{"formula": "InGaN2", "sg": "Cm", "xc": "PET-OMat-S (machine-learned potential)", "remark": "without LO-TO splitting", "highest Γ-point phonon frequency [1/cm]": 639}
{"formula": "InGa2Sb2As", "sg": "Imm2", "xc": "GGA-PBEsol", "remark": "doubtful", "cell volume per atom [A^3/atom]": 28.4}
{"formula": "TiSn3S4Se4", "sg": "P3m1", "case": "+1.5% biaxial strain in the (0001) plane, other dimensions held", "xc": "PBE+D3(BJ)", "E_strain [meV/atom]": 4.413, "mean in-plane stress σ∥ (positive = tensile) [GPa]": 2.059}
{"formula": "Ba3BPO3", "sg": "P63/mmc", "case": "+2% biaxial strain in the (0001) plane, other dimensions held", "xc": "GGA-PBEsol", "calculated minimum direct band gap [eV]": 1.619}
{"formula": "silver bismuth oxide (AgBiO2)", "sg": "P6_3/mmc", "xc": "PBE+D3", "cell volume per atom [A^3/atom]": 19.1}
{"formula": "ordered CaZr0.5Ti0.5O3", "sg": "P4/mmm", "xc": "r²SCAN", "ΔHf [eV/atom]": -3.37}
{"formula": "K3MnGe2O7", "sg": "C2/c", "xc": "r²SCAN", "net magnetic moment μ [Bohr magnetons per atom]": 0.31}
{"formula": "ordered W0.5Mo0.5Ge0.5Si1.5", "sg": "Cm", "xc": "WC", "near-Fermi-level density of states (DOS, window half-width ≈ 0.2 eV) [states/eV per atom]": 0.099}
{"formula": "Nb2CSi", "sg": "Pmc2_1", "xc": "PET-OMAD-S (machine-learned potential)", "cell volume per atom [A^3/atom]": 13.8}
{"formula": "CaNi4B", "sg": "P6/mmm", "xc": "GGA-PBE", "largest single-site spin moment (m_max) [μB]": 0.000}
{"formula": "intermetallic Ir3Al", "sg": "Pm-3m", "xc": "rev-vdW-DF2", "lowest ω_opt(Γ) (< 0 if imaginary) [1/cm]": 90.03}
{"formula": "Hf3Nb3CN5", "sg": "P3m1", "xc": "PET-OMat-S (machine-learned potential)", "remark": "without LO-TO splitting", "highest Γ-point phonon frequency [1/cm]": 617}